Simulation summary

When BaCaSi (P4/nmm, tetragonal) is calculated with rev-vdW-DF2, the density is 3.49 g/cm³, the energy above competing phases is -29 meV/atom and the states at Fermi level is 0.03 per eV per atom.
We ran DFT (r2SCAN) on Mo$_4$N$_3$Ti (P2$_1$/m, monoclinic) and found that its density is 8.60 g/cm³ and its states at Fermi level is 0.47 per eV per atom.
When AlGa$_2$Pt$_2$ (P3m1, trigonal) is calculated with DFT (r2SCAN), the density is 11.43 g/cm³, the energy above competing phases is 33 meV/atom, the cohesive energy is 4.92 eV/atom and the states at Fermi level is 0.17 per eV per atom.
When Al$_{11}$Co$_{13}$ (P4/mmm, tetragonal) is calculated with DFT (r2SCAN), the density is 6.46 g/cm³, the energy above competing phases is 21 meV/atom, the cohesive energy is 4.68 eV/atom and the states at Fermi level is 0.30 per eV per atom.
We ran DFT (r2SCAN) on O$_{14}$W$_5$ (Cmmm, orthorhombic) and found that its density is 7.34 g/cm³, its energy above competing phases is 14 meV/atom, its cohesive energy is 6.49 eV/atom and its states at Fermi level is 0.14 per eV per atom.
When MoSiTc$_2$ (P4$_2$/mmc, tetragonal) is calculated with DFT (r2SCAN), the density is 9.48 g/cm³, the energy above competing phases is 109 meV/atom, the cohesive energy is 5.92 eV/atom and the states at Fermi level is 0.82 per eV per atom.
When copper tantalum telluride (I$\bar{4}$c2, tetragonal) is calculated with DFT (r2SCAN), the density is 6.73 g/cm³, the energy above competing phases is 75 meV/atom and the cohesive energy is 3.83 eV/atom.
When cristobalite-type phosphorus oxynitride (I2$_1$2$_1$2$_1$, orthorhombic) is calculated with DFT (r2SCAN), the density is 2.73 g/cm³, the energy above competing phases is -57 meV/atom and the cohesive energy is 4.94 eV/atom.
When MgSiTe₅ (I4̄) is calculated with r2SCAN+rVV10, the density is 5.12 g/cm³, the energy above competing phases is 46 meV/atom and the cohesive energy is 3.03 eV/atom.
When Ca2Mg(CO3)3 (Cc) is calculated with DFT (r2SCAN), the density is 2.74 g/cm³, the energy above competing phases is 22 meV/atom and the cohesive energy is 5.96 eV/atom.
When RhSm$_2$Sr$_5$ (R$\bar{3}$m, rhombohedral) is calculated with DFT (r2SCAN), the density is 3.81 g/cm³ and the states at Fermi level is 0.84 per eV per atom.
When Al$_2$GeTe (I$\bar{4}$2d, tetragonal) is calculated with DFT (r2SCAN), the density is 3.96 g/cm³, the energy above competing phases is -5 meV/atom and the cohesive energy is 3.60 eV/atom.
When CuO (Pbam) is calculated with r2SCAN+U, the density is 6.29 g/cm³ and the energy above competing phases is 23 meV/atom. In the lab, CuO (monoclinic, C2/c) shows a density of 6.4 g/cm³ (298 K).
When Al$_4$Co$_4$Fe$_4$GaSi$_3$ (P$\bar{4}$3m, cubic) is calculated with DFT (r2SCAN), the density is 6.93 g/cm³, the energy above competing phases is 38 meV/atom, the cohesive energy is 4.66 eV/atom and the states at Fermi level is 0.13 per eV per atom.
When As$_5$In$_7$S$_3$ (P3m1, trigonal) is calculated with r2SCAN+rVV10, the density is 5.24 g/cm³, the energy above competing phases is 82 meV/atom, the cohesive energy is 3.29 eV/atom and the states at Fermi level is 0.12 per eV per atom.
We ran r2SCAN+rVV10 on Ba2TbInSe5 (Cmc21) and found that its density is 5.85 g/cm³ and its energy above competing phases is -10 meV/atom.
When orthorhombic cadmium metastannate is calculated with DFT (r2SCAN), the density is 7.65 g/cm³, the energy above competing phases is 9 meV/atom and the cohesive energy is 4.21 eV/atom. In the lab, it shows a density of 7.615 g/cm³ (perovskite type, X-ray cell volume).
When AlB$_4$Ho (Cmmm, orthorhombic) is calculated with DFT (r2SCAN), the density is 6.47 g/cm³, the energy above competing phases is -4 meV/atom and the states at Fermi level is 0.11 per eV per atom.
When ordered CsHg$_{0.75}$Zn$_{0.25}$GaTe$_3$ (C2/c, monoclinic) is calculated with r2SCAN+rVV10, the density is 5.59 g/cm³, the energy above competing phases is 3 meV/atom and the cohesive energy is 2.71 eV/atom.
When Bi$_2$GaI$_4$ (P$\bar{4}$2$_1$m, tetragonal) is calculated with r2SCAN+rVV10, the density is 6.30 g/cm³, the energy above competing phases is 172 meV/atom, the cohesive energy is 2.20 eV/atom and the states at Fermi level is 0.66 per eV per atom.
We ran r2SCAN+D4 on Zr4N3Cl2 (P-3m1) and found that its density is 5.86 g/cm³ and its states at Fermi level is 0.487 per eV per atom.
We ran r2SCAN+rVV10 on O3-type NaS$_2$V and found that its density is 3.21 g/cm³, its energy above competing phases is -49 meV/atom and its cohesive energy is 4.39 eV/atom.
We ran DFT (r2SCAN) on molybdite (molybdenum trioxide) and found that its density is 4.60 g/cm³, its energy above competing phases is 28 meV/atom and its cohesive energy is 5.58 eV/atom. Experiment gives it a density of 4.71 g/cm³ (orthorhombic) and a cohesive energy of 2136 kJ/mol (orthorhombic, atomization energy at 0 K).
When AsS$_4$Zr$_6$ (C2/m, monoclinic) is calculated with DFT (r2SCAN), the density is 5.87 g/cm³, the energy above competing phases is 232 meV/atom, the cohesive energy is 5.85 eV/atom and the states at Fermi level is 0.56 per eV per atom.